{"formula": "wurtzite GaN", "sg": "P63mc", "case": "B on Ga's site next to Be on Ga's site, charge 0, Cs symmetry, local vibrational mode: the 9th highest of 11, in a phonon gap", "xc": "DFT (r2SCAN)", "remark": "its lab check passed, but had no case like this", "harmonic frequency [cm^-1]": 441, "harmonic local-mode frequency with boron-10 substituted for the defect's boron-11 atom [cm^-1]": 444}
{"formula": "Si(100)-(2×1), with one NH2 and one H on each dimer, and every NH2 on the same side of the row", "case": "band of the bend of SiH bonded to three Si (6 modes per cell) at the reacting site after the step N-H* + HfCl4 → N-HfCl3* + HCl, 1.2 nm² cell", "xc": "DFT (PBEsol)", "remark": "the product may have lower forms", "harmonic freq. (intensity-weighted avg.) [cm^-1]": 580}
{"formula": "Ru(0001), with a quarter layer of O in hcp hollows (2×2)", "case": "band of the rock of CH3 bonded to three Ru (the lower in wavenumber of 2 such; one mode per cell) at the reacting site after the step AlMe3 → AlMe2* + Me*, 1.0 nm² cell", "xc": "rev-vdW-DF2", "remark": "such values missed their lab check in r2SCAN+rVV10; the product may have lower forms", "harmonic vibrational frequency [cm^-1]": 591}
{"formula": "adsorbate-free Mo(110)", "case": "band of the C-O stretch of O bonded to C and three Mo (one mode per cell) at the reacting site after the step W(CO)6 → W(CO)5* + CO*, 1.1 nm² cell", "xc": "rev-vdW-DF2", "remark": "such values missed their lab check in r2SCAN+rVV10; the product may have lower forms", "harmonic vibrational frequency [cm^-1]": 1030}